Calculated properties

intermediate of the aqueous Ti(OH)$_{3}$-OTi(OH)$_{3}$ + H$_{2}$PO$_{4}$⁻ reaction (Ti–O cleavage, TiO$_{2}$ cluster model), 3 further explicit waters, etchant at 1 mol/L, a path on which the metal first binds the new group; at this point: with the bond whole and a new group other than water on the metal
functional: ωB97M-V/SMD//B3LYP-D4
bond order (Wiberg) of the Ti–O linkage to the departing fragment: 0.86
IAO-derived charge of the titanium center: 1.46 e
q$_{IAO}$(leaving O): -0.73 e

gallium phosphide GaP, iridium-for-gallium substitution (Ir$_{\mathrm{Ga}}$), net spin 3 μB at charge -1 and 2 μB at charge -2
functional: DD-r2SCAN
remark: the spin is unsure; such barriers missed their lab check, and real ones can be far lower
Marcus barrier for electron capture in charge state -1: 0.10 eV

amorphous HfO2 with 6.7 OH per nm², band of the antisymmetric Hf-O stretch of O bonded to two Hf (one mode per cell) at the reacting site before the step O-HfCl3* + H2O → O-HfCl2(OH)* + HCl (earlier: HfCl4 binds at O-H and loses Cl as HCl), 1.2 nm² cell
functional: rev-vdW-DF2
remark: not checked against measurements; one small patch, and a learned potential made the glass
IR intensity per cell with the field normal to the surface: 53 km/mol

Si$_{2}$N$_{2}$O/Si(001) stack, Si atom (bonded to 1 O at 1.66 Å and 3 Si at 2.41 to 2.47 Å; 1.4 Å from the defect's centre; 0.6 Å into the Si from the interface) at an O vacancy (charge 0; 0.1 Å into the Si from the interface) in a stack
functional: HSE06 ΔSCF
remark: atoms' shifts narrowly missed their lab check; one small model of the interface; the frozen core made Si's shifts 12% too large in test molecules
Si 2p BE shift (zero at the mean line inside defect-free Si): 1.55 eV

amorphous 3:1:1 indium-gallium-zinc oxide, O atom (neighbours Zn at 2.07 Å (which has 4 O), In at 2.10 Å (5 O), In at 2.27 Å (4 O), In at 2.29 Å (6 O); 1.7 Å from the defect) at an O vacancy (charge +2; the missing O was bonded to 2 In and 2 Zn; nearest metals In at 2.0 Å, In at 2.2 Å, Zn at 2.6 Å, Zn at 2.9 Å and Zn at 3.1 Å)
functional: HSE06 on r2SCAN geometries
remark: such values missed their lab check; a learned potential made the glass; includes a lasting rearrangement of the glass
¹⁷O NMR quadrupolar coupling parameter C_Q: 1.59 MHz
EFG asymmetry parameter η: 0.56

amorphous 4:2:3 indium-gallium-zinc oxide, H atom (neighbours Ga at 1.62 Å (which has 2 O), In at 2.06 Å (5 O); nearest O at 2.36 and 2.48 Å) at an O vacancy with one H 2.8 Å away (charge 0; as H on metal; the missing O was bonded to 2 In and 1 Ga; the metals nearest to the vacant site are Ga at 1.8 Å, Ga at 2.3 Å, In at 2.4 Å, Zn at 2.5 Å and In at 2.9 Å)
functional: HSE06 on r2SCAN geometries
remark: a learned potential made the glass; it may ionize in a larger cell; this form is never the stable one in HSE06
local s spin magnetization inside the PAW sphere: 0.038 electrons

ZrO$_{2}$:Ge,Ti (6.25 and 6.25 cat%, respectively) in the monoclinic P21/c phase, stress-free, one quasi-random Zr28Ge2Ti2O64 cell
functional: r2SCAN+rVV10
remark: not checked against measurements
orientationally averaged ε$_{∞}$: 4.94

Si, tellurium-vacancy complex (Te$_{\mathrm{Si}}$–Vac$_{\mathrm{Si}}$), charge 0, spin 1, about C3v symmetry, nucleus: Si with 3 Si at 2.35 to 2.37 Å, with the most spin, mean of 3 alike
functional: hybrid DFT (HSE06)
remark: the ground state is unsure; the isotropic part lacks core polarization
²⁹Si isotropic hyperfine coupling constant: -203 MHz
²⁹Si dipolar hyperfine coupling T (A∥ = a$_{iso}$ + 2T): -18.4 MHz

partially Br-exchanged AlN(10$\bar{1}$0) (1.1 OH per nm² replaced by Br), originally with one OH on each top Al and one H on each top N, 0.93 nm² cell
functional: RPBE//r2SCAN+rVV10
remark: the starting surface has a lower form
vacuum-level shift ΔE$_{vac}$ from the unmodified surface, with the slab-interior potential as reference: 0.35 eV

Bi at the Mo(110)/α-Al$_{2}$O$_{3}$(0001) coincidence interface with Al-terminated α-Al$_{2}$O$_{3}$, one solute atom per 0.77 nm², matched at 11:4 surface cells, rotated by 7.1°, Al2O3 strained by 2.4% and -3.9%
functional: RPBE
remark: not checked against measurements; an idealized interface, with no sites tried inside the Al2O3; the cell's two interfaces act on each other across the thin layer
minimum segregation energy over all sites, relative to a substitutional site in bulk Mo (negative if bound): -1.89 eV

H interstitial in amorphous In-Ga-O (In:Ga = 1:2), 180-atom sample no. 8, Fermi level at the conduction band minimum, against ½H2
functional: hybrid DFT (HSE06)
remark: a learned potential made the glass; the activation energy is too high, to judge by measurements
E$_{f}$ + E$_{m}$ (lowest formation energy, long-range migration barrier), q = +1: 0.57 eV

Ge, complex formed by a boron substitutional and a nitrogen substitutional (B$_{\mathrm{Ge}}$–N$_{\mathrm{Ge}}$), at the measured lattice, charge 0, C3v symmetry, local vibrational mode: the highest of 3, 2-fold degenerate
functional: DFT (r2SCAN)
mode kinetic energy fraction on the defect B: 0.92
squared amplitude of the normalized mass-weighted eigenvector on a Ge atom 2.08 Å from the defect B, largest of 3 such values: 0.03
squared amplitude of the normalized mass-weighted eigenvector on a Ge atom 2.08 Å from the defect B, 2nd largest of 3 such values: 0.03
3rd largest fractional contribution to the mode kinetic energy among the 3 Ge neighbors 2.08 Å away from the B of the defect: 0.03

amorphous AlOF model, ligand transfer F* + In(CH3)3 → CH3* + InF(CH3)2, which hands CH3 to a top Al atom (originally bonded to 4 F and 2 O), 1.39 nm² cell
functional: r2SCAN+rVV10
remark: this method missed its lab check on barriers; a lower path may exist; no saddle was found; one site of one small amorphous model; the barrier may be largely the molecule's release from another site; the starting site has a lower form
activation energy E$_{a}$, referenced to the adsorbed state: 2.54 eV

GaN(0001) with three Cl for every four top Ga atoms, recoil ejection of Cl from the surface, kick along the outward normal to the Cl atom, which has 1 Cl-Ga bond to the surface and is outermost, 1.05 nm² cell at 0 K, one trajectory after a recoil of 4.642 eV
functional: r2SCAN molecular dynamics
peak magnitude of the restoring force acting on the Cl recoil: 2.40 eV/Å
vertical distance risen by Cl at the point of strongest force: 0.59 Å
θ$_{exit}$ (from the surface normal, as the Cl comes clear): 3 °
lateral translational energy of Cl upon detachment from the surface: 0.00 eV
E$_{k}$(slab) when the Cl gets clear of the surface: 0.11 eV
maximum slab-atom displacement d$_{max}$ as the Cl clears the surface: 0.16 Å

aqueous cleavage of the Sn-O bond of Sn(OH)$_{3}$-OGa(OH)$_{2}$(H$_{2}$O) (a cluster model of an oxide of In, Ga, Zn or Sn, such as IGZO or ITO) by HCl, 3 further explicit waters, etchant at 1 mol/L, its parts already together, a path on which the metal first binds the new group
functional: ωB97M-V/C-PCM//B3LYP-D4
remark: this method missed its lab check; the change with temperature is unreliable; the metal has fewer neighbors than in many solids, so may react far more easily than its film; the metal may hold too few waters; ωB97M-V's barriers on metals are below measured ones; forms with a further bridge, which can be much lower, were left out
decadic logarithm of the Eyring–Polanyi rate per bond in s⁻¹ at 80 °C with the pre-formed etchant complex at 1 mol dm⁻³: 4.6

N_O near the a-SiO$_{2}$/a-InGaZnO$_{4}$ interface, 0.3 Å into the amorphous SiO2 from interface 1, at a site bonded to 1 In + 1 Si + 1 Zn, Fermi level at the VBM of amorphous InGaZnO4, against N2 molecules and O2 molecules
functional: hybrid DFT (HSE06)
remark: one site in one model; includes a wider rearrangement of the stack; not converged with the cell's size; an unsure charge correction; its depth differs with its charge; not checked against measurements
ΔE$_{f}$, charge state +5: -4.44 eV

rhombohedral BaTiO$_{3}$, silver-for-titanium substitution (Ag$_{\mathrm{Ti}}$)
functional: r2SCAN with HSE06 band edges
remark: less sure for a partly filled d or f shell; a charge may not be stable; the host's gap is unsure
(+/0) thermodynamic transition level above the valence band edge: 1.01 eV
(+/0) thermodynamic transition level below the conduction band edge: 2.95 eV
(0/−) thermodynamic transition level above the valence band edge: 1.07 eV
(0/−) thermodynamic transition level below the conduction band edge: 2.89 eV

Mo2C in Pbcn, dissolved Mn, rich limits set by the pure elements or spontaneous vacancies, ignoring other compounds
functional: DFT (r2SCAN)
remark: this method missed its lab check; this route is in doubt
Q (V_Mo mechanism, equilibrium, Mo-rich, from the most stable site): 4.95 eV
equilibrium activation energy for diffusion by the Mo vacancy mechanism, relative to its most stable site (C-rich limit): 4.69 eV

rutile SnO$_{2}$, clean (110) surface, ordered monolayer of the carboxylic acid C7H5F9O2 (R-COOH → RCOO* + H*, R = 1H,1H,2H,2H-perfluorohexyl, H* on a surface anion), 2.33 molecules per nm², 1 per cell
functional: BEEF-vdW on rev-vdW-DF2 geometries
remark: this kind of calculation missed its lab check; sensitive to the slab's thickness; such changes were mostly too negative
ΔΦ (vacuum level shift, no band bending): -0.77 eV

zircon-type ZrSiO$_{4}$, silicon vacancy defect (Vac$_{\mathrm{Si}}$), charge 0, spin 1, about C1 symmetry, nucleus: Si with 4 O at 1.62 to 1.64 Å, 3.07 Å from the atom with the most spin
functional: r2SCAN on HSE06 geometries
remark: a lower, rearranged state exists; the state is in doubt; the isotropic part lacks core polarization
²⁹Si isotropic hyperfine coupling constant: 0.66 MHz
²⁹Si dipolar hyperfine coupling T (A∥ = a$_{iso}$ + 2T): -0.40 MHz

β-Si3N4(0001) with 6.0 OH and 6.0 NH per nm², C atom (in C12H33N4Zr; bonded to 3 H and C; C-C 1.51 Å) of reacted Zr(NEtMe)4 (turned into C12H33N4Zr (with H from the slab, on O)), coverage 0.67 per nm²
functional: r2SCAN+rVV10
remark: the surface is metastable, as it has a lower form; other products may be lower
C-H bond distance: 1.09 Å
vertical offset Δz from the highest non-H atom of the pre-adsorption surface: 3.9 Å

H$_{3}$PO$_{4}$ attack on an InCl$_{2}$(H$_{2}$O)-NHIn(OH)$_{2}$(H$_{2}$O) cluster representing InN with In–N bond rupture in aqueous medium, 3 further explicit waters, etchant at 1 mol/L, a path on which the metal first binds the new group
functional: PBE0-D3(BJ)/SMD//B3LYP-D4
remark: this method missed its lab check; includes the metal's uptake of water; the metal may hold too few waters; forms with a further bridge, which can be much lower, were left out
Gibbs free energy of association of the separated reactants into the reactant complex at 25 °C: -49.6 kJ/mol
relative Gibbs energy of TS1 (In-O formation, 25 °C, separated reactants taken as zero): -41.2 kJ/mol
free energy of intermediate 1 (bond not yet cleaved, new ligand other than water bound to the metal) at 25 °C with respect to the separated reactants: -61.2 kJ/mol
ΔG(separated reactants → transition state 2) for forming the In–O bond at 25 °C: -59.1 kJ/mol
G(INT2) − G(separated reactants) at 25 °C (bond intact, new non-aqua ligand on the metal): -64.6 kJ/mol
Gibbs energy of the third transition state relative to the separated reactants (In-N breaks, In-O breaks and H transfer, 25 °C): 3.6 kJ/mol

amorphous In-Ga-Zn oxide (In:Ga:Zn = 2:1:2), O atom (bonded to 3 In and 1 Zn at 1.97 to 2.23 Å), defect-free, quenched sample 6
functional: r2SCAN with semicore states
remark: such values missed their lab check; a learned potential made the glass; the sign means little, as η is near 1
¹⁷O NMR quadrupolar coupling parameter C_Q: -1.83 MHz

O vacancy–F complex in the interface region of SiO$_{2}$ on Si(001), model no. 3, 0.4 Å into the amorphous SiO2 from interface 1
functional: hybrid DFT (HSE06)
remark: one site in one model; the passivant doesn't stay bonded at the defect; its rebonding leaves an atom further out short of a bond; its depth differs with its charge; this method missed its lab check
(+1/0) charge transition level above the Si VBM: 0.45 eV
(0/-1) charge transition level above the Si VBM: 1.09 eV